Calculated properties

When the Ta$_{Zr}$ defect in tetragonal ZrO$_{2}$ (sublattice concentration 1/8) is calculated with TPSS, the total spin moment per cell is 0.969 μ_B and the highest spin magnetic moment among all atomic sites is 0.630 μ_B.
We ran LDA on Hf substituting for Y (site 3 of 3) in Y3ScO6 (R3) (1 in 9) (remark: doubtful) and found that its total spin moment per cell is 0.012 μ_B and its highest spin magnetic moment among all atomic sites is 0.001 μ_B.
When the V$_{Al}^{0}$ defect in cubic ordered Ga$_{0.25}$Al$_{0.75}$N (P-43m) (32-site supercell) is calculated with PBE+D3, the total spin moment per cell is 3 μ_B and the highest spin magnetic moment among all atomic sites is 0.551 μ_B.
When the V$_{Au}^{0}$ defect in tetragonal BaAu$_{2}$O$_{4}$ (I4$_{1}$/a) (28-site supercell) is calculated with PBE+D3(BJ), the total spin moment per cell is 2.999 μ_B and the highest spin magnetic moment among all atomic sites is 0.359 μ_B.
When the V$_{Si}^{0}$ defect (site 3 of 5) in monoclinic ordered Si$_{2.5}$Ge$_{0.5}$N$_{4}$ (Pm) (28-site supercell) is calculated with PBEsol+D3(BJ) (remark: doubtful: the moment doesn't fit the electron count, so bands are partly filled on this k-mesh), the total spin moment per cell is 3.734 μ_B and the highest spin magnetic moment among all atomic sites is 0.363 μ_B.
When the Ni$_{Cu}$ defect in chalcopyrite CuInS$_{2}$ (sublattice concentration 1/8) is calculated with revPBE, the total spin moment per cell is 1.074 μ_B and the highest spin magnetic moment among all atomic sites is 0.761 μ_B.
When the V$_{Cl}^{0}$ defect in novgorodovaite (CaCH$_{2}$O$_{3}$Cl) (32-site supercell) is calculated with PBEsol, the total spin moment per cell is 1 μ_B and the highest spin magnetic moment among all atomic sites is 0.096 μ_B.
When the Cu$_{Mg}$ defect (site 1 of 2) in monoclinic MgZn$_{2}$O$_{3}$ (Cm) (sublattice concentration 1/6) is calculated with r2SCAN, the total spin moment per cell is 1 μ_B and the highest spin magnetic moment among all atomic sites is 0.673 μ_B.
We ran PBEsol on the Ga$_{Se}^{0}$ defect in a sheet of GaSe (36-site supercell) and found that its total spin moment per cell is 1 μ_B and its highest spin magnetic moment among all atomic sites is 0.121 μ_B.
We ran optB88-vdW+U on the Cu$_{Zn}$ defect (site 2 of 2) in trigonal ordered Mg$_{0.5}$Zn$_{0.5}$O (P3m1) (sublattice concentration 1/8) and found that its total spin moment per cell is 0.999 μ_B and its highest spin magnetic moment among all atomic sites is 0.549 μ_B.
When the Cl$_{Te}$ defect (next to 3 Al and 1 Cu) in trigonal CuAlTe$_{2}$ (P3m1) (doped with 5.56% chlorine) is calculated with PBEsol (remark: doubtful: the moment doesn't fit the electron count, so bands are partly filled on this k-mesh), the total spin moment per cell is 0.712 μ_B and the highest spin magnetic moment among all atomic sites is 0.102 μ_B.
When C substituting for N (site 2 of 4) in alpha-Si3N4 (P31c) (1 in 16) is calculated with HSE06 (remark: doubtful), the total spin moment per cell is 0.000 μ_B and the highest spin magnetic moment among all atomic sites is 0.000 μ_B.
When a neutral Ru vacancy in ZrRuO4 (Cmmm) (24-atom cell) is calculated with r2SCAN (remark: doubtful: the moment doesn't fit the electron count, so bands are partly filled on this k-mesh), the total spin moment per cell is 1.205 μ_B and the highest spin magnetic moment among all atomic sites is 1.409 μ_B.
We ran SCAN on the Al$_{Si}$ defect (site 1 of 2) in tetragonal ordered Hf$_{0.5}$Zr$_{0.5}$SiO$_{4}$ (I-4m2) (sublattice concentration 1/6) (remark: doubtful: the moment doesn't fit the electron count, so bands are partly filled on this k-mesh) and found that its total spin moment per cell is 0.829 μ_B and its highest spin magnetic moment among all atomic sites is 0.102 μ_B.
We ran PBE on the V$_{O}^{0}$ defect (site 1 of 5) in orthorhombic ordered W$_{0.75}$Mo$_{0.25}$O$_{3}$ (Pmm2) (32-site supercell) (remark: doubtful) and found that its total spin moment per cell is 0.215 μ_B and its highest spin magnetic moment among all atomic sites is 0.075 μ_B.
We ran PBEsol+D3(BJ) on the V$_{Cd}^{0}$ defect in monoclinic CdInAlO$_{4}$ (Cm) (-1.6% biaxial epitaxial strain on (11-20) (ordered-phase indexing), 28-atom simulation cell) and found that its total spin moment per cell is 2 μ_B and its highest spin magnetic moment among all atomic sites is 0.400 μ_B.